crystal & space group & expt. & functional & bulk modulus [GPa] \\
\hline
Au1 S1 Sb1 Se1 & No. 160 & - & PBE+D3 & 46 \\
Cd1 Hg1 S1 Se1 & No. 156 & - & Stillinger-Weber (force field) & 59 \\
N2 Nb1 Ti1 & No. 123 & - & PBEsol & 318 \\
elemental tin (Sn) & No. 221 & Sn (I41/amd): bulk modulus = 54.2 GPa (isothermal) & PBEsol & 56 \\